Computed values

RPBE ΔSCF on r2SCAN+rVV10 geometries predicts that a surface Mo atom (bonded to 10 Mo, and to N of the adsorbate; 0.1 Å above the adsorbate-free surface's top heavy atom; one of 3 alike) beside the adsorbed product of the step Hf(NMe2)4 → Hf(NMe2)3* + NMe2* on bare Mo(110) surface (coverage 0.89 per nm²) (remark: its lab check passed, but had no case like this; the product may have lower forms) has an E_B(Mo 3d5/2) (E_F = 0, calibrated to one experimental line) of 227.73 eV and a Mo 3d5/2 BE shift from the substrate signal of -0.17 eV.